DFT results

Compound	System	Theory	Remark	Zn 2p core-level binding energy shift relative to the Zn average in the defect-free film [eV]
a-InGaZnO₄ (cooling rate 3 K/ps)	Zn atom (with a share of the trapped electrons; neighbours O at 1.97, 2.04 and 2.16 Å; nearest metal Ga at 2.49 Å; 1.88 Å from the defect) at an O vacancy (charge 0; the missing O was bonded to 1 In, 1 Ga and 2 Zn; nearest metals Ga at 1.6 Å, Zn at 1.9 Å, Zn at 2.5 Å, In at 2.5 Å and Ga at 3.5 Å)	LAK ΔSCF on r²SCAN geometries	not checked against measurements; a learned potential made the glass	-0.48